Calculated properties

tetragonal Rh$_5$InAl$_4$ in P4/mmm by DFT-HSE06 => average DOS within approximately ±0.2 eV of the Fermi level 0.215 states/eV per atom
tetragonal TiNb$_2$CN$_2$ (110) in I4/mmm, film 4.3 angstroms in thickness by DFT-PBEsol (remark: doubtful) => average DOS within approximately ±0.2 eV of the Fermi level 0.526 states/eV per atom
La8Al2Ge in C2/m, (001) surface, 13.4 Å film by DFT (LDA) => average DOS within approximately ±0.2 eV of the Fermi level 1.141 states/eV per atom
MgLa3Al2 in P-3m1, (10-10) surface, 9.3 Å film by DFT-PBEsol => average DOS within approximately ±0.2 eV of the Fermi level 0.779 states/eV per atom
VMo$_{11}$, (001) surface slab, thickness ≈ 13 Å, indexed as {110} in the underlying cubic cell, W substituted for the outermost Mo by SCAN+rVV10 (remark: doubtful) => average DOS within approximately ±0.2 eV of the Fermi level 0.655 states/eV per atom
orthorhombic Sr$_2$Cu$_2$Zn in Immm by DFT-r2SCAN => average DOS within approximately ±0.2 eV of the Fermi level 0.477 states/eV per atom
Sr2Pd4P3 in I-4m2 by r2SCAN+rVV10 => average DOS within approximately ±0.2 eV of the Fermi level 0.447 states/eV per atom
rhombohedral Bi$_2$AsS in R-3m by HSE12s+SOC => average DOS within approximately ±0.2 eV of the Fermi level 0.378 states/eV per atom, average Fermi velocity 8.565 10⁵ m/s
Hf$_2$Ni$_2$Ga, (101) surface slab, roughly 12 angstroms thick, using the ordered phase's crystallographic axes, outermost nickel atoms replaced by cobalt by DFT-r2SCAN => average DOS within approximately ±0.2 eV of the Fermi level 0.714 states/eV per atom
NiCuAl in Cmcm, (010) surface, 17.6 Å film by N12 => average DOS within approximately ±0.2 eV of the Fermi level 0.413 states/eV per atom
monoclinic Ni$_3$Si$_4$ (010) in C2/m, film 9.0 angstroms in thickness by AM05 => average DOS within approximately ±0.2 eV of the Fermi level 0.432 states/eV per atom
monoclinic Mg$_2$Ga$_2$Al$_3$ (100) in C2/m, film 4.7 angstroms in thickness by vdW-DF-cx => average DOS within approximately ±0.2 eV of the Fermi level 0.395 states/eV per atom
Cs$_2$Rh$_2$NiS$_4$, (110) surface slab, roughly 8 angstroms thick, using the ordered phase's crystallographic axes, outermost sulfur atoms replaced by oxygen by DFT-PBEsol => average DOS within approximately ±0.2 eV of the Fermi level 0.616 states/eV per atom, spin polarization near the Fermi level 5.60 %, largest on-site spin moment 0.404 Bohr magnetons
CaMnSb2 in P4/nmm, (101) surface, 7.9 Å film by DFT-r2SCAN (remark: not the ground state) => average DOS within approximately ±0.2 eV of the Fermi level 0.330 states/eV per atom, spin polarization near the Fermi level 42.76 %, largest on-site spin moment 3.403 Bohr magnetons
Nb3WSe8 in Cm, sheet, 1 layer by rVV10 => average DOS within approximately ±0.2 eV of the Fermi level 0.619 states/eV per atom
cubic MnCu$_2$Ga in Fm-3m by DFT-HSE06 => average DOS within approximately ±0.2 eV of the Fermi level 0.238 states/eV per atom, spin polarization near the Fermi level -13.16 %, largest on-site spin moment 4.144 Bohr magnetons
cubic MgCu$_2$In (110) in Fm-3m, film 4.4 angstroms in thickness by DFT-HSE06 (remark: doubtful) => average DOS within approximately ±0.2 eV of the Fermi level 0.237 states/eV per atom
tetragonal Ni$_2$CuIn in I-4m2 by BLYP => average DOS within approximately ±0.2 eV of the Fermi level 0.551 states/eV per atom, average Fermi velocity 5.273 10⁵ m/s
MnAu$_3$, (0001) surface slab, approximately 9 Å thick by DFT-PBEsol (remark: not the ground state; doubtful) => average DOS within approximately ±0.2 eV of the Fermi level 0.574 states/eV per atom, spin polarization near the Fermi level -24.64 %
MgY$_2$Ag, (110) surface slab, approximately 10 Å thick by DFT-r2SCAN => average DOS within approximately ±0.2 eV of the Fermi level 0.957 states/eV per atom
monoclinic Y$_3$Se$_2$S$_2$ in C2/m by DFT-r2SCAN => average DOS within approximately ±0.2 eV of the Fermi level 0.251 states/eV per atom
tetragonal TaRhNiZn (100) in I-4m2, film 5.8 angstroms in thickness by WC => average DOS within approximately ±0.2 eV of the Fermi level 0.810 states/eV per atom
B2 OsAl (110), film 10.6 angstroms in thickness by DFT (LDA) => average DOS within approximately ±0.2 eV of the Fermi level 0.875 states/eV per atom
monoclinic RaN$_2$ (010) in C2/c, film 8.9 angstroms in thickness by DFT-r2SCAN => average DOS within approximately ±0.2 eV of the Fermi level 0.588 states/eV per atom